DFT results

- tetragonal SrMoO4, +4.5% equibiaxial strain in (100), other strain components zero: PBEsol strain energy 25.24 meV per atom, mean in-plane normal stress in the tension-positive convention 5.591 GPa